Simulation summary

crystal & space group & system & functional & remark & result & observed \\
\hline
trigonal PtSSe & P3m1 & - & BEEF-vdW & doubtful: it relaxed to a cell whose proportions differ from the given one's by over 8% & cell volume per atom 23 A^3/atom & - \\
PtNO2F6 & Cmmm & - & rVV10 & - & formation energy from the elements -1.1 eV per atom & - \\
tetragonal Ba4Zn & I4/mmm & - & PBEsol & - & ρ 4.335 g cm⁻³; mean nearest-neighbour distance 3.721 Å; a 4.126 Å; c 27.67 Å; average Ba-site bond length (first coordination sphere) 4.164 Å & - \\
tetragonal CrRh2Sn & I4/mmm & +2% [110] uniaxial strain, lateral dimensions fixed & HSE03 & - & computed E_gap 0.0 eV & - \\
monoclinic CdSSe2Zn2 & Cm & +1% uniaxial deformation along [100] & Stillinger-Weber (force field) & - & E_strain 0.690 meV/atom; uniaxial stress σ (positive in tension) 0.961 GPa & - \\
In2SrCl2Br2 & C2/m & - & rVV10 & - & formation energy from the elements -1.6 eV per atom & - \\
monoclinic Cu2GeSe3TeZn & Cm & - & PBEsol & - & formation energy from the elements -0.3 eV per atom & - \\
tetragonal MoNTa & P4/nmm & - & HSE06 & - & computed E_gap 0.0 eV & - \\
tetragonal CaCuRuSi2 & I-4m2 & - & r2SCAN & - & ρ0 × λ (∥ c) 19.04 10⁻¹⁶ Ω m² & - \\
PtCu3 & Pm-3m & - & HSEsol & - & computed E_gap 0.0 eV & band gap 0 eV (ordered L1_2, metallic, no gap) \\
antimonselite (antimony triselenide) & - & biaxial ε∥ = -1%, (100) plane & HSE06+D3 & - & lowest optical phonon frequency at Γ (imaginary shown as negative) 15.97 cm^-1 & - \\
rhombohedral IKPbSe & R3m & - & PET-MAD-S 1.6 (machine-learned potential) & - & formation energy from the elements -1.2 eV per atom & - \\
cubic MoV2 & Fd-3m & - & PET-OMAD-S (machine-learned potential) & without LO-TO splitting & highest optical phonon frequency at Γ 445 cm^-1 & - \\
Nb5Cr & Cmmm & - & SevenNet-l3i5 (machine-learned potential) & - & B0 171 GPa & - \\
orthorhombic GePt2Si & Pmn2_1 & keeping the Ni2GeSi lattice & r2SCAN & - & density of states N(E) averaged over approximately EF ± 0.4 eV 0.196 states/eV per atom & - \\
tetragonal AsRh2SiSr & I4mm & - & PBEsol & - & (ρλ)_ab 17.40 10⁻¹⁶ Ω m²; ρ0 × λ (∥ c) 16.40 10⁻¹⁶ Ω m²; ν_VRH 0.236; polycrystalline longitudinal sound velocity 4.933 km/s; polycrystalline transverse sound velocity 2.901 km/s; Debye temperature from elastic constants 366.2 K & - \\